First-principles data

r²SCAN+rVV10 gives the band of the in-plane vibration of H bonded to three Mo (mixed with the up-and-down vibration of H bonded to three Mo; the higher in wavenumber of 2 such; one mode per cell) at the reacting site after the step Et* → CH2=CH2* + H* (earlier: Et is adsorbed alone) on Mo(110) with no preadsorbed species (1.1 nm² cell) (remark: the product may have lower forms) a contribution of the assigned motion to the band of 79 %.